monoclinic ordered GeS0.8Se1.2 [#12] was studied in HSE06+D3(BJ), where its calculated smallest direct gap equals 0.648 eV.

Within r²SCAN, orthorhombic Ti5Ir6Cu [#71] is found to have a density of states within about 0.4 eV of the Fermi level of 0.640 states/eV per atom.

Within PET-OMat-S (machine-learned potential), trigonal NaGeBiTe3 [#156] (uniaxial strain ∥ [0001]: -1%) is found to have a volume of 31.6 Å³ per atom.

Within r²SCAN, CrC [Fm-3m] (-3% biaxial strain in the (001) plane, other dimensions held) (remark: doubtful; without LO-TO splitting) is found to have a highest zone-center phonon frequency of 567 cm⁻¹.